Calculated properties

a CoAl(110) contact to Ag3AsS3(11-20) was studied in r2SCAN+rVV10 with HSE06 band edges (remark: this method failed a lab check: a barrier's change between two metals on one substrate), where its Ec − EF at the interface equals 0.942 eV and its EF − Ev at the interface equals 0.835 eV. a Cu(100) contact to tetragonal HfO2(001) was studied in r2SCAN+rVV10 with HSE06 band edges (remark: this method failed a lab check: a barrier's change between two metals on one substrate), where its Ec − EF at the interface equals 1.55 eV and its EF − Ev at the interface equals 4.76 eV. Within r2SCAN+rVV10 with HSE06 band edges, an Al(110) contact to Cu2SnS3(010) (remark: this method failed a lab check: a barrier's change between two metals on one substrate) is found to have an Ec − EF at the interface of 0.0263 eV and an EF − Ev at the interface of 0.576 eV. Within r2SCAN+rVV10 with HSE06 band edges, a PaAs(100) contact to InGaAs2(001) [zincblende (100)] (remark: this method failed a lab check: a barrier's change between two metals on one substrate) is found to have an Ec − EF at the interface of -0.0824 eV and an EF − Ev at the interface of 0.641 eV.